MgAl2O4 spinel in Fd-3m, (100) surface, another cut by r²SCAN+rVV10 (remark: may be polar) → specific surface energy 2.65 J/m2; vs experiment: MgAl2O4 (spinel, Fd-3m): mean surface energy = 1.8 J/m² (surface enthalpy, average over faces, derived indirectly, oxide melt solution calorimetry)
CaLuAlO₄ in Pnma, #62, (301) face by r2SCAN → specific surface energy 1.31 J/m2
SrTi2O5 in Pbam, (121) surface by r2SCAN → specific surface energy 1.06 J/m2
Ca₃Si₂Te₆ in P-31c, #163, (0001) face by r2SCAN (remark: may be polar) → specific surface energy 0.65 J/m2
GaNb₄S₈ in R3m, #160, (11-23) face by r2SCAN → specific surface energy 0.62 J/m2
Sr₂O(O₂) in I4₁/amd, #141, (001) face by r2SCAN → specific surface energy 0.36 J/m2
Hf5ZrN4 in Pmmm, (120) surface by r2SCAN → specific surface energy 2.04 J/m2
Ag₄TiGe₃Te₈ in R-3m, #166, (01-12) face by r2SCAN → specific surface energy 0.23 J/m2
orthorhombic SrTcO₃, (010) face by r2SCAN → specific surface energy 1.39 J/m2
NaMoSeS in P-1, (010) surface by r2SCAN → specific surface energy 0.50 J/m2
Mo₂SiS₆ in Aem2, #39, (010) face by r²SCAN+rVV10 → specific surface energy 0.10 J/m2
SnNb2SeS4 in P21/c, (100) surface by r²SCAN+rVV10 → specific surface energy 0.20 J/m2